Computed values

We ran DFT (r2SCAN) on Y2GaS in Cmcm and found that its L* value is 70, its colour parameter a* is 0.00, its b* is 3 and its C* is 3.
When TaVMo2B4 in Amm2 is calculated with DFT (r2SCAN), the average Bader volume per Ta atom is 11.8 Å^3, the average Bader volume per V atom is 9.0 Å^3, the average Bader volume per Mo atom is 13.2 Å^3 and the average Bader volume per B atom is 8.7 Å^3.
When Ag2 Ca1 F8 Ir1 in P2/m is calculated with DFT (r2SCAN), the site-resolved magnetic moment (Ag) is 0.10 Bohr magnetons and the site-resolved magnetic moment (Ir) is 0.37 Bohr magnetons.
We ran DFT (r2SCAN) on Ca2 In1 Ir2 Zn3 in Cm and found that its bare conduction-electron plasma energy Ep is 3.80 eV, its minimum unscreened plasma energy over polarizations is 2.54 eV, its energy of the lowest plasmon mode is 12.91 eV, its −Re(ε)/Im(ε) at a wavelength of 633 nm is 0.54, its percentage of solar radiation absorbed by an opaque slab is 38 % and its visible light transmittance of a 10 nm film is 25 %.